Computed values

Q: What does r2SCAN+rVV10 give for NaYI₃ (#182)?
A: The minimum plasma frequency over polarization directions is 0.87 eV and the flat-surface absorptance averaged over the solar spectrum is 78 %.